Computed values

La2NiSnO6 [P4/mmm] | HSE03 | net spin moment 0.20 μB/atom
UPdSb2 [P4/nmm], +3% biaxial strain in the (001) plane | MS-PBEl | net spin moment 0.00 μB/atom
Nb2Co8NiAl intermetallic [P3m1] | PBEsol | net spin moment 0.27 μB/atom
Mg2FePtO6 [R-3] | PBEsol | net spin moment 0.20 μB/atom
LiMnPO [Pmma] | r2SCAN | net spin moment 0.00 μB/atom
CrPd2 intermetallic [Fmmm] | WC | net spin moment 0.00 μB/atom
Gd3AlO (gadolinium aluminum oxide) [P-4m2] | HSE12s | net spin moment 0.00 μB/atom
CoPtMn2 intermetallic [I-4m2] | HSE06 | net spin moment 2.67 μB/atom
β-manganese dioxide [P4_2/mnm], +0.75% biaxial strain in the (001) plane | PBEsol | net spin moment 0.00 μB/atom
Cu2CoTiSe4 (copper cobalt titanium selenide) [I-42m] | LDA | net spin moment 0.37 μB/atom
Pt4Ni5 intermetallic [I4/mmm], +1.6% biaxial strain in the (001) plane, other dimensions held | r2SCAN | net spin moment 0.63 μB/atom
V2AlO6 [C2/m] | optPBE-vdW | net spin moment 0.11 μB/atom